Computed values

Crystal, Symmetry, Case, Method, Remark, Formation energy [eV]
trigonal W2SSe2Te, P3m1, "neutral Te antisite on the Se site (TeSe) (site 1 of 2), 24-atom cell, from the pure elements", r²SCAN+D3(BJ), -, 0.88
GaAlN2, C222, "neutral N interstitial, under -1.5% of biaxial strain in the (110) plane ({100} on the underlying cubic axes), 32-atom cell, from the pure elements", GGA-PBE, doubtful: it includes the strain energy of another functional's geometry, 5.87
triclinic Al2Ga4P3As3, P1, "neutral P antisite on the Ga site (PGa) (site 2 of 4), 36-atom cell, from the pure elements", LDA, doubtful: it includes the strain energy of another functional's geometry, 2.50
monoclinic Sc3Ga2AlN6, Cm, "neutral Sc vacancy defect (VSc) (site 1 of 3), 36-atom cell, from the pure elements", MACE-MPA-0 (machine-learned potential), -, 7.20
trigonal Ge3SSeTe, P3m1, "neutral S antisite on the Te site (STe), 24-atom cell, from the pure elements", LDA, doubtful: it includes the strain energy of another functional's geometry, -0.41
monoclinic SiGe5N8, Pm, "neutral Ge vacancy defect (VGe) (site 1 of 5), 28-atom cell, from the pure elements", PBE+D3(BJ), doubtful: it includes the strain energy of another functional's geometry, 8.92
orthorhombic NbTi3O8, Cmmm, "neutral Ti vacancy defect (VTi) (site 2 of 2), 24-atom cell, from the pure elements", GGA-PBEsol, -, 9.41
HfZrTaSe6, -, "neutral Se vacancy defect (VSe) (next to 2 Ta and 1 Zr) in a sheet, 27-atom cell, from the pure elements", GGA-PBE, doubtful: it includes the strain energy of another functional's geometry, 2.56
tetragonal Hf2GeSiO8, I-4m2, "neutral native O interstitial (O_i), 48-atom cell, from the pure elements", GGA-PBEsol, -, 2.09
hexagonal MoN, P63/mmc, "neutral N vacancy defect (VN), under -0.8% of biaxial strain in the (0001) plane, 32-atom cell, Mo-rich", optB88-vdW, doubtful: it includes the strain energy of another functional's geometry, 0.34
orthorhombic Sn3GeO8, Cmmm, "neutral H at an interstitial site (H_i), 24-atom cell, from the pure elements", WC, doubtful: it includes the strain energy of another functional's geometry, 0.13
rhombohedral Al3BAs4, R3m, "neutral Al vacancy defect (VAl) (site 3 of 3), 32-atom cell, from the pure elements", MACE-MPA-0+D3(BJ) (machine-learned potential), -, 2.97
tetragonal Li2ClBr, P4/mmm, "neutral Cl antisite on the Br site (ClBr), 32-atom cell, from the pure elements", GGA-PBEsol, doubtful: it includes the strain energy of another functional's geometry, -0.40
InAs, -, "neutral As vacancy defect (VAs), 32-atom cell, In-rich", PET-OMat-S (machine-learned potential), -, 1.71
tetragonal HfSnSi2O8, I-4m2, "neutral Si antisite on the Sn site (SiSn), 48-atom cell, from the pure elements", SevenNet-l3i5+D3(BJ) (machine-learned potential), -, -0.27
tetragonal HfTiN2, P4/mmm, "neutral Ti vacancy defect (VTi), 32-atom cell, from the pure elements", GGA-PBEsol, -, 2.88
rhombohedral In5GaAlN7, R3m, "neutral N vacancy defect (VN) (site 4 of 7), 42-atom cell, from the pure elements", r²SCAN, -, 1.96
Ga2AlAs3, Imm2, "neutral Ga interstitial, 30-atom cell, from the pure elements", PET-OMAD-S (machine-learned potential), -, 2.06
HfZr3O8, Pmm2, "neutral O vacancy (site 1 of 6), 24-atom cell, from the pure elements", LDA, -, 6.44
monoclinic ZrTi3O8, P2/m, "neutral O vacancy defect (VO) (site 2 of 4), 48-atom cell, from the pure elements", WC, doubtful: it includes the strain energy of another functional's geometry, 5.07
trigonal Bi3Te2Se, P3m1, "neutral Bi vacancy defect (VBi) (site 2 of 6), 36-atom cell, from the pure elements", TPSS, doubtful: it includes the strain energy of another functional's geometry, 1.48
Cu2InScO4, P-3m1, "neutral Sc vacancy, 32-atom cell, from the pure elements", GGA-PBEsol, -, 11.10
rhombohedral Sb2Te3, R-3m, "neutral Te antisite on the Sb site (TeSb), under -1% of biaxial strain in the (0001) plane, 35-atom cell, Sb-rich", revPBE+D3(BJ), doubtful: it includes the strain energy of another functional's geometry, 1.04
Al3PAs2, Imm2, "neutral P vacancy, 30-atom cell, from the pure elements", MACE-MPA-0 (machine-learned potential), -, 3.59
orthorhombic TaSi3C3Sn, Pmm2, "neutral native Sn interstitial (Sn_i), 32-atom cell, from the pure elements", GGA-PBE, -, -0.16
rhombohedral HfTi3N4, R-3m, "neutral Ti vacancy defect (VTi) (site 2 of 2), 32-atom cell, from the pure elements", GGA-PBE, -, 2.97
trigonal Ga4TeSe3, P3m1, "neutral Se vacancy defect (VSe) (site 3 of 3), 32-atom cell, from the pure elements", PET-OMat-S (machine-learned potential), doubtful: it includes the strain energy of another functional's geometry, 2.86
rhombohedral Li2TaNbO6, R3, "neutral H at an interstitial site (H_i), 40-atom cell, from the pure elements", RPBE, doubtful: it includes the strain energy of another functional's geometry, 1.26
hexagonal SiO2, P6322, "neutral O vacancy defect (VO) (site 1 of 2), 36-atom cell, Si-rich", GGA-PBEsol, -, 0.85
cubic Zr4C3N, Pm-3m, "neutral Zr vacancy defect (VZr) (next to 4 C and 2 N), 32-atom cell, from the pure elements", PET-OMAD-S (machine-learned potential), -, 7.55
La5YO9, Cm, "neutral Li interstitial, 30-atom cell, from the pure elements", GGA-PBE, doubtful: it includes the strain energy of another functional's geometry, 2.12
trigonal Zn3SSeTe, P3m1, "neutral native S interstitial (S_i), 36-atom cell, from the pure elements", GGA-PBE, doubtful: it includes the strain energy of another functional's geometry, 1.67